{"formula": "HfI3", "sg": "P-31m", "case": "neutral I interstitial, 24-atom cell, I-rich", "xc": "rVV10", "formation energy [eV]": 0.79}
{"formula": "Co9Si2Y", "sg": "I41/amd", "case": "Pt substituting for Co (12-fold site), substituted fraction x = 1/18", "xc": "N12", "density of states within about 0.4 eV of the Fermi level [states/eV per atom]": 1.241, "spin polarisation near the Fermi level [%]": -33.13, "net spin moment of the cell [μB]": 15.25, "largest spin moment on one atom [μB]": 0.969}